DFT-r2SCAN gives Sc2N [R-3m, no. 166] a crystal density of 3.57 g/cc. DFT-r2SCAN gives PtAl3 [P2_1/m, no. 11] a crystal density of 7.03 g/cc.